Simulation summary

compound & space group & theory & ΔE$_{f}$ [eV per atom] & observed \\
\hline
InTa(PO4)2 & C2/m & DFT-r2SCAN & -2.42 & - \\
Y2Ir3GaSi4 & P-4m2 & DFT-r2SCAN & -0.94 & - \\
C$_{14}$H$_{12}$O$_{5}$ & No. 2 & r2SCAN+rVV10 & -0.32 & - \\
intermetallic Sr$_{2}$Mg$_{6}$In$_{3}$ & No. 189 & DFT-r2SCAN & -0.23 & - \\
KTlMnCl4 & P21/m & r2SCAN+U+rVV10 & -1.64 & - \\
Ta$_{2}$TeO$_{8}$ & No. 12 & DFT-r2SCAN & -2.22 & - \\
CuMnIn4S8 & R3m & DFT-r2SCAN & -0.75 & - \\
intermetallic Ca$_{2}$Ag$_{3}$Al$_{2}$ & No. 12 & DFT-r2SCAN & -0.25 & - \\
Mn3FeAs4 & P2/m & DFT-r2SCAN & -0.33 & - \\
CsYP₄O₁₂ & P2₁/c & DFT-r2SCAN & -2.67 & - \\
intermetallic HfTi$_{5}$Ru$_{6}$ & No. 71 & DFT-r2SCAN & -0.82 & - \\
Sc$_{6}$Sb$_{2}$P & No. 189 & DFT-r2SCAN & -0.98 & - \\
CsRbGd2O4 & P-6m2 & DFT-r2SCAN & -2.84 & - \\
Pr$_{4}$(SeO$_{3}$)$_{2}$(SeO$_{4}$)F$_{6}$ & No. 15 & DFT-r2SCAN & -2.79 & - \\
Nb₂Co₂AlBi & I4̄2d & DFT-r2SCAN & -0.18 & - \\
lanthanum rhodium germanide La$_{8}$RhGe$_{5}$ & No. 82 & DFT-r2SCAN & -0.90 & - \\
rubidium strontium uranium oxide Rb$_{4}$SrU$_{3}$O$_{12}$ & No. 229 & DFT-r2SCAN & -3.04 & - \\
intermetallic CaIrBi$_{2}$ & No. 129 & r2SCAN+rVV10 & -0.40 & - \\
cesium beryllium fluoride CsBe$_{2}$F$_{5}$ & No. 5 & DFT-r2SCAN & -3.44 & - \\
C$_{17}$H$_{13}$NO$_{3}$ & No. 2 & r2SCAN+rVV10 & -0.17 & - \\
actinium technetium oxide Ac$_{2}$TcO$_{6}$ & No. 14 & DFT-r2SCAN & -2.79 & - \\
LaAgOS & No. 54 & DFT-r2SCAN & -2.23 & - \\
LaAcS4 & Cm & r2SCAN+rVV10 & -2.12 & - \\
rubidium rhodium neptunium oxide Rb$_{2}$RhNp$_{3}$O$_{12}$ & No. 2 & DFT-r2SCAN & -2.51 & - \\
CH$_{2}$ClHgN$_{5}$ & No. 14 & r2SCAN+rVV10 & -0.04 & - \\
C$_{10}$H$_{18}$FNO$_{3}$ & No. 4 & r2SCAN+rVV10 & -0.39 & - \\
potassium lithium platinum oxide K$_{2}$LiPt$_{2}$O$_{6}$ & No. 12 & DFT-r2SCAN & -1.20 & - \\
Cs₆RuF₁₂ & R3̄ & DFT-r2SCAN & -2.48 & - \\
C$_{10}$H$_{8}$BiCl$_{3}$N$_{2}$ & No. 2 & r2SCAN+rVV10 & -0.20 & - \\
chromium chloride CrCl$_{2}$ & No. 58 & r2SCAN+U & -1.35 & formation enthalpy = -395 kJ/mol, or -1.36 eV/atom (298 K) \\
Ga3Ge & P4/mmm & DFT-r2SCAN & 0.25 & - \\
intermetallic SrMgAu$_{2}$Zn & No. 119 & DFT-r2SCAN & -0.62 & - \\